First-principles data

## YBi2OsO7 (Amm2)
r2SCAN meta-GGA results
B<sub>0</sub>: 143 GPa

## FeWSi (Pnma, no. 62), NSP calculation
r2SCAN meta-GGA results
D<sub>calc</sub>: 11.96 g/cm³
atomization energy per atom: 5.93 eV per atom
density of states at the Fermi level: 0.287 per eV per atom

## FeAl2Ge (Pmma)
r2SCAN meta-GGA results
maximum atomic magnetic moment μ<sub>max</sub>: 1.03 μ_B
saturation magnetization: 0.00 T
magnitude of the spin polarisation of the Fermi-level density of states: 33 %

## CoPtSn2 (P-3m1)
DFT (PBEsol) results
volume per atom: 18.1 A^3/atom